First-principles data

Formula	Space group	Theory	Remark	Result
Ba2TiMnO6	Fm-3m	DFT-r2SCAN	not the ground state; without LO-TO splitting	ω_max(Γ) 712 1/cm
La3P2Te	No. 71	OFR2	-	enthalpy of formation -1.77 eV per atom